{"compound": "Rb2NiSb2", "space_group": "Cmcm, No. 63", "method": "DFT-HSE06", "computed electronic band gap [eV]": 1.20}
{"compound": "Cs3TaS4", "space_group": "Pnma", "method": "DFT-HSE06", "formation enthalpy [eV atom⁻¹]": -1.44}
{"compound": "CaIrBe", "space_group": "Imma, No. 74", "method": "DFT-r2SCAN", "mean atomic volume [Å³/atom]": 15.9}
{"compound": "calcium bromide iodide", "space_group": "I4/m, No. 87", "method": "r2SCAN+rVV10", "mean atomic volume [Å³/atom]": 40.2}
{"compound": "HfMoSb4", "space_group": "Cm", "method": "DFT-r2SCAN", "magnetic moment per atom [μB/atom]": 0.00}
{"compound": "Cu3GeO5", "space_group": "P-1, No. 2", "method": "DFT-r2SCAN", "max. atomic moment [μ_B]": 0.62, "J_s [T]": 0.12, "magnitude of the spin polarization at the Fermi level [%]": 100}
{"compound": "anti-ThCr2Si2-type La2BiO2", "method": "DFT-r2SCAN", "magnetic moment per atom [μB/atom]": 0.00}
{"compound": "NaLaCrOsO6", "space_group": "P21", "method": "r2SCAN+U", "max. atomic moment [μ_B]": 2.20, "J_s [T]": 0.00, "ferromagnetic stabilization energy relative to the lowest competing magnetic order [meV per magnetic atom]": -183}
{"compound": "MoPo2", "space_group": "P63/mmc, No. 194", "method": "r2SCAN+D4", "magnetic moment per atom [μB/atom]": 0.00}
{"compound": "WSi4ON6", "space_group": "P-6m2, No. 187", "method": "DFT-HSE06", "computed electronic band gap [eV]": 2.69}
{"compound": "KHg2(SO3)Cl3", "space_group": "Cmc21, No. 36", "method": "DFT-HSE06", "computed electronic band gap [eV]": 3.92}
{"compound": "PdAuF5", "space_group": "P-1, No. 2", "method": "DFT-r2SCAN", "magnetic moment per atom [μB/atom]": 0.00}
{"compound": "Sr3MnTe4", "space_group": "R-3m, No. 166", "method": "r2SCAN+rVV10", "D_calc [g/cm³]": 5.11, "decomposition energy (negative if stable) [meV per atom]": 63, "atomization energy per atom [eV atom⁻¹]": 4.02}
{"compound": "Tl2GeBr4Cl2", "space_group": "Imm2, No. 44", "method": "r2SCAN+rVV10", "mean atomic volume [Å³/atom]": 28.1}
{"compound": "CoBr2", "space_group": "P-3m1", "method": "r2SCAN+U+rVV10", "max. atomic moment [μ_B]": 2.66, "J_s [T]": 0.00, "ferromagnetic stabilization energy relative to the lowest competing magnetic order [meV per magnetic atom]": -2, "measured": "ordered moment 2.8 μB (hexagonal, for Co, neutron diffraction)"}
{"compound": "NdMn2SiC", "space_group": "Cmcm", "method": "DFT-PBE", "formation enthalpy [eV atom⁻¹]": -0.40}
{"compound": "Na3InV2O8", "space_group": "C2/m", "method": "DFT-r2SCAN", "magnetic moment per atom [μB/atom]": 0.00}
{"compound": "KCuZrSe3", "space_group": "Cmcm", "method": "r2SCAN+rVV10", "D_calc [g/cm³]": 5.03, "decomposition energy (negative if stable) [meV per atom]": -56, "atomization energy per atom [eV atom⁻¹]": 4.51}
{"compound": "PbInO2Cl", "space_group": "P4mm, No. 99", "method": "r2SCAN+rVV10", "magnetic moment per atom [μB/atom]": 0.00}
{"compound": "PbYF5", "space_group": "P21/m, No. 11", "method": "r2SCAN+rVV10", "mean atomic volume [Å³/atom]": 13.4}
{"compound": "YCrI", "space_group": "P-3m1, No. 164", "method": "r2SCAN+rVV10", "D_calc [g/cm³]": 5.04, "atomization energy per atom [eV atom⁻¹]": 3.84, "electronic density of states at the Fermi level N(E_F) [per eV per atom]": 0.236}
{"compound": "Ni2In-type MnNiGe", "method": "DFT-r2SCAN", "formation enthalpy [eV atom⁻¹]": -0.29}
{"compound": "CsRb4Cl5", "space_group": "C2/m, No. 12", "method": "r2SCAN+rVV10", "D_calc [g/cm³]": 2.70, "decomposition energy (negative if stable) [meV per atom]": 65, "atomization energy per atom [eV atom⁻¹]": 3.29}
{"compound": "LuO(OH)", "space_group": "P21/m", "method": "r2SCANh", "mean atomic volume [Å³/atom]": 10.3}
{"compound": "YNi4As2", "space_group": "P42/mnm, No. 136", "method": "DFT-r2SCAN", "D_calc [g/cm³]": 8.10, "decomposition energy (negative if stable) [meV per atom]": 4, "atomization energy per atom [eV atom⁻¹]": 4.71, "electronic density of states at the Fermi level N(E_F) [per eV per atom]": 0.73}
{"compound": "NaLaMgSb2", "space_group": "P3m1", "method": "DFT-r2SCAN", "magnetic moment per atom [μB/atom]": 0.00}
{"compound": "cesium hexachlorotungstate(V)", "space_group": "C2/c, No. 15", "method": "r2SCAN+U+rVV10", "formation enthalpy [eV atom⁻¹]": -1.38}
{"compound": "MnSiB", "space_group": "Pnma, No. 62", "method": "DFT-r2SCAN", "D_calc [g/cm³]": 5.47, "decomposition energy (negative if stable) [meV per atom]": 136, "atomization energy per atom [eV atom⁻¹]": 4.87, "electronic density of states at the Fermi level N(E_F) [per eV per atom]": 0.05}
{"compound": "CeMgPN", "space_group": "R-3m", "method": "DFT-r2SCAN", "mean atomic volume [Å³/atom]": 18.5}
{"compound": "DyRh4In3", "space_group": "Im-3m, No. 229", "method": "DFT-r2SCAN", "formation enthalpy [eV atom⁻¹]": -0.69}
{"compound": "Rb2KAgH5", "space_group": "I4/mcm, No. 140", "method": "DFT-r2SCAN", "D_calc [g/cm³]": 2.98, "decomposition energy (negative if stable) [meV per atom]": 115, "atomization energy per atom [eV atom⁻¹]": 1.94, "electronic density of states at the Fermi level N(E_F) [per eV per atom]": 0.31}
{"compound": "BaBi3", "space_group": "Pm-3m", "method": "r2SCAN+rVV10", "mean atomic volume [Å³/atom]": 33.3}